DFT results

- Ta<sub>4</sub>CoTe<sub>4</sub> (space group Pbam, No. 55): r2SCAN+rVV10 electrons per atom (filled shells, Co 3d) 7.7, band centre from the Fermi level (filled shells, Co 3d) -2.74 eV, electrons per atom (filled shells, Ta 5d) 4.1, band centre from the Fermi level (filled shells, Ta 5d) -2.76 eV, electrons per atom (filled shells, Te 5s) 1.8, band centre from the Fermi level (filled shells, Te 5s) -11.53 eV
- Ru<sub>3</sub>ZrSc<sub>2</sub> (space group P4/mmm, No. 123): r²SCAN electrons per atom (filled shells, Sc 3d) 1.8, band centre from the Fermi level (filled shells, Sc 3d) -1.79 eV, electrons per atom (filled shells, Zr 4d) 2.9, band centre from the Fermi level (filled shells, Zr 4d) -2.41 eV, electrons per atom (filled shells, Ru 4d) 7.5, band centre from the Fermi level (filled shells, Ru 4d) -1.83 eV
- Ni3TeO6 (space group R3): r2SCAN+U electrons per atom (filled shells, Ni 3d) 8.2, band centre from the valence band top (filled shells, Ni 3d) -2.57 eV, electrons per atom (filled shells, Te 5s) 0.7, band centre from the valence band top (filled shells, Te 5s) -10.07 eV, electrons per atom (filled shells, Te 5p) 1.2, band centre from the valence band top (filled shells, Te 5p) -6.04 eV
- MoPaNa<sub>2</sub>O<sub>6</sub> (space group C2/m, No. 12): r²SCAN electrons per atom (filled shells, O 2p) 4.8, band centre from the valence band top (filled shells, O 2p) -4.14 eV
- RuNi<sub>3</sub>La<sub>2</sub> (space group R-3m, No. 166): r²SCAN electrons per atom (filled shells, Ru 4d) 7.4, band centre from the Fermi level (filled shells, Ru 4d) -1.97 eV
- potassium tetrachloridoferrate(III) (space group Pnna, No. 52): r2SCAN+U+rVV10 electrons per atom (filled shells, K 3p) 6.0, band centre from the valence band top (filled shells, K 3p) -11.00 eV, electrons per atom (filled shells, Fe 3d) 5.8, band centre from the valence band top (filled shells, Fe 3d) -5.08 eV, electrons per atom (filled shells, Cl 3p) 5.6, band centre from the valence band top (filled shells, Cl 3p) -1.21 eV
- Ga<sub>6</sub>CaTe<sub>10</sub> (space group C2, No. 5): r2SCAN+rVV10 electrons per atom (filled shells, Ga 4s) 1.2, band centre from the valence band top (filled shells, Ga 4s) -6.95 eV, electrons per atom (filled shells, Ga 4p) 1.9, electrons per atom (filled shells, Te 5s) 1.7, band centre from the valence band top (filled shells, Te 5s) -10.81 eV, electrons per atom (filled shells, Te 5p) 4.3
- TcRbF<sub>5</sub> (space group C2/c, No. 15): r²SCAN electrons per atom (filled shells, Rb 4p) 6.0, band centre from the valence band top (filled shells, Rb 4p) -8.94 eV, electrons per atom (filled shells, Tc 4d) 4.5, band centre from the valence band top (filled shells, Tc 4d) -3.63 eV, electrons per atom (filled shells, F 2p) 5.6, band centre from the valence band top (filled shells, F 2p) -4.37 eV